Crystal & Symmetry & System & Functional & Result & measured \\
\hline
W4N8H7 & R3m & - & rev-vdW-DF2 & heat of formation -0.5 eV per atom & - \\
TlPbCuSiO4 & P2_1/c & temperature: 300 & DFT-HSE06 & κL along c at 300 K (HSE06, phonon BTE) 0.34 W/(m K) & - \\
(1 1 6)-oriented LiGe surface & I4_1/amd & - & DFT-r2SCAN & surface energy 0.6 J/m^2 & - \\
CdGeTe2 & Pnma & - & DFT-HSE06 & calculated direct band gap 0.27 eV; calculated E_gap with SO coupling 0.17 eV & - \\
Tl3GeTe3 & R-3 & temperature: 600, bands: hse06, carriers: holes, doping: 19 & perturbation theory (r²SCAN) & high-frequency dielectric constant ε∞ used in the AMSET calculation 13.8 & - \\
Pb4TiSn2TeO13 & P2_1 & - & r²SCANh & calculated energy band gap 2.5 eV & - \\
CdZnAl4O8 & F-43m & - & DFT-r2SCAN & volume per atom 10 Å^3/atom & - \\
Li2CuVSe2S2 & Cmm2 & - & DFT-r2SCAN & net magnetization 0.0 μB per atom & - \\
LiLa2Mg3 & R-3m & (01-15) surface & DFT-r2SCAN & WF 3.2 eV & - \\
PdBi3 & Im-3 & - & r²SCAN+rVV10 & elastic shear modulus 21 GPa; Young's modulus E 58 GPa & - \\
(20-21)-oriented NiAs-type TiSe surface & P6_3/mmc & - & r²SCAN+D4 & WF 3.6 eV & - \\
alpha-Al2O3 & - & - & DFT-HSE06 & calculated energy band gap 8.2 eV & band gap = 8.8 eV (α (sapphire)) \\
Hf2Ta2C3Se2 & P-3m1 & - & r²SCAN+rVV10 & elastic shear modulus 61 GPa; Young's modulus E 152 GPa & - \\
Li2Ti2NbPd2AuCdAl2 & Imm2 & - & B3LYP & net magnetization 0.0 μB per atom & - \\
Cu2In3Sn & Pn-3m & - & DFT-r2SCAN & volume per atom 21 Å^3/atom & - \\
Ba2CdSe3 & Pnma & temperature: 300 & r²SCAN+rVV10 & r2SCAN Boltzmann-transport lattice thermal conductivity κl along the best-conducting direction at 300 K 1.92 W/(m K); mean κ_lat at 300 K with no phonon–isotope scattering (r2SCAN phonon BTE) 1.41 W/(m K); four-phonon scattering rate of heat-carrying phonons normalized to their total rate at 300 K (Boltzmann equation, r2SCAN functional) 7.5 %; phonon mean free path at 50% cumulative lattice thermal conductivity at 300 K (BTE, r2SCAN) 20.7 nm; phononic thermal conductivity κph parallel to the crystallographic a axis at 300 K from the BTE at the r2SCAN level 1.22 W/(m K); lattice thermal cond. κ_latt ∥ b (T = 300 K, r2SCAN, Boltzmann eq.) 1.92 W/(m K) & - \\
Al2TeO6 & P42/mnm & - & r²SCAN, Reuss's bound at 300 K & bulk modulus in the Reuss approximation at T = 300 K from the r2SCAN meta-GGA 216.0 GPa & - \\
Li5Ga2Al2 & P-3m1 & spin-orbit: if heavy & phonons alone in r²SCAN, at 300 K & intrinsic (phonon-limited) resistivity ρe-ph at T = 300 K (r²SCAN plus SOC correction, if any) 11.75 μΩ·cm; electronic mean free path ℓ at T = 300 K from r²SCAN, with any spin–orbit coupling correction included 18.4 nm & - \\
Na4Ag2O & P4/nmm & (111) surface & DFT-r2SCAN & surface energy 0.3 J/m^2 & - \\
HgIn2Te4 & P2_12_12_1 & - & DFT-r2SCAN & ε_elec from r2SCAN 9.85 & HgIn2Te4 (defect stannite, I-42m): electronic permittivity = 8.57 (single crystal, in the basal plane, 300 K, infrared reflectivity) \\
TlCrSnS4 & Pm & - & r²SCAN+rVV10 & elastic shear modulus 23 GPa; Young's modulus E 58 GPa & - \\
BaIr2Be2 & I4/mmm & - & DFT-PBEsol & theoretical density 9.71 g/cm³; energy above the convex hull of competing phases 159 meV per atom; DOS at the Fermi level 0.31 per eV per atom & - \\
Nb8SiO22 & C2 & - & r²SCANh & ε(0) 25 & - \\
YMnCo4 & F-43m & - & DFT-PBEsol & phonon-limited electrical resistivity at 300 K in the lowest-resistivity direction 20.90 μΩ·cm; average phonon-limited current spin polarization 76 %; magnitude of the mean spin polarization P of the phonon-limited conductivity 76 %; maximum current spin polarization in any direction (electron–phonon scattering only) 76 % & - \\